{"formula": "Rb3FeO3", "sg": "C2/m, no. 12", "case": "Fe-site Co, 1 in 6", "xc": "r2SCAN+rVV10", "remark": "doubtful: it includes the strain energy of another functional's geometry", "substitution energy [eV]": 1.14}
{"formula": "TaNb7N4", "sg": "P3m1, no. 156", "case": "N-site O (site 2 of 4), 1 in 16", "xc": "r²SCAN", "substitution energy [eV]": -0.37}
{"formula": "Ag2InSe2S", "sg": "Cc, no. 9", "case": "In-site Sn, 1 in 6", "xc": "N12", "remark": "doubtful: it includes the strain energy of another functional's geometry", "substitution energy [eV]": -0.27}
{"formula": "ZrTaS2Te2", "sg": "P3m1, no. 156", "case": "Ta-site vanadium, 1 in 4", "xc": "r2SCAN+D3(BJ)", "substitution energy [eV]": -0.60}